Task: estimate the r²SCAN+rVV10 result for Cu3TaTe2Se2 in Cmm2, orthorhombic (calculated at 600 K).
Answer: a-axis phonon thermal conductivity κph 2.4 W/(m K), κL along b 2.2 W/(m K) and lattice thermal conductivity along [001] 2.2 W/(m K)

Task: estimate the r2SCAN meta-GGA result for YP5 (yttrium pentaphosphide) in P21/m, monoclinic (calculated at 300 K).
Answer: cubic anharmonic force as a percentage of the harmonic force at classical thermal displacements 16, percentage contribution of four-phonon processes to the scattering of heat-carrying phonons 3 and percentage of lattice thermal conductivity from wave-like tunnelling 1

Q: What does r²SCAN + spin-orbit coupling give for free carriers (electrons) in Ag2MgScF7 in Imm2, orthorhombic?
A: The S (900 K, doping 1e+18 cm⁻³) is -573 μV/K, the S (900 K, doping 1e+19 cm⁻³) is -376 μV/K and the S (900 K, doping 1e+20 cm⁻³) is -188 μV/K.

Task: estimate the r²SCAN+U result for FeOF (iron oxyfluoride) in P42/m, tetragonal (calculated at 300 K).
Answer: median mean free path Λ of thermal energy carriers 15 nm, thermal-conductivity-weighted median phonon group velocity 3.4 km s⁻¹ and median heat-carrier lifetime 3.9 ps

Q: What does r²SCAN and r²SCAN+rVV10 give for PtSe2O5 in C2/c, monoclinic?
A: The high-frequency dielectric constant ε∞ is 4.47, the lattice contribution to the static dielectric constant is 2.27, the refractive index n is 2.11, the n_max − n_min is 0.247, the sub-gap reflectivity R is 0.128 and the electronic polarizability volume is 14.8 Å³ per formula unit.

Q: What does PBEsol + spin-orbit coupling give for VWMo6 in P4/mmm?
A: The Tc with μ* = 0.10 is 0.15 K and the Tc with μ* = 0.16 is 0.00 K.

Task: estimate the r²SCAN and HSE06 result for CuNb2O6 (copper niobate) in C2/m, monoclinic.
Answer: wavenumber ν̃ of the most intense IR line 538 cm^-1, highest infrared intensity among the vibrational modes 3335 km/mol, infrared intensity sum 10957 km/mol and largest ωLO among the polar modes 911 cm^-1

Q: What does r²SCAN+rVV10 give for Sb3AsS6 in Pmc21, orthorhombic?
A: The frequency of the highest phonon mode is 371 cm^-1 and the highest longitudinal-optic mode frequency at the Brillouin zone centre is 371 cm^-1.

Task: estimate the PBEsol + spin-orbit coupling result for TaIrGa in P-62m, hexagonal.
Answer: ρa(300 K) 77 μΩ·cm and c-axis resistivity at 300 K 35 μΩ·cm

Task: estimate the r²SCAN + spin-orbit coupling result for electrons in MgZr2O5 in Cmcm.
Answer: S (600 K, doping 1e+18 cm⁻³) -682 μV/K, S (600 K, doping 1e+19 cm⁻³) -484 μV/K, S (600 K, doping 1e+20 cm⁻³) -288 μV/K and S (600 K, doping 1e+21 cm⁻³) -115 μV/K

Q: What does r²SCAN+rVV10 give for Ag2ScGaSe4 in I-4, tetragonal?
A: The phonon free energy Fph(50 K) is 24 meV/atom, the phonon free energy Fph(100 K) is 17 meV/atom, the phonon free energy Fph(200 K) is -11 meV/atom, the phonon free energy Fph(298 K) is -49 meV/atom, the phonon free energy Fph(600 K) is -211 meV/atom and the phonon free energy Fph(1000 K) is -484 meV/atom.

Q: What does r²SCAN+rVV10 give for ferroelectric tin hypothiodiphosphate?
A: The minimum phosphorus–sulfur bond distance d_min is 2.01 angstrom and the minimum tin–sulfur bond distance d_min is 2.70 angstrom.